Computed values

Formula; Symmetry; Theory; Specific surface energy [J/m^2]
Ga₁₆Ni₇PtS₃₂(001); No. 12; r2SCAN+rVV10; 0.13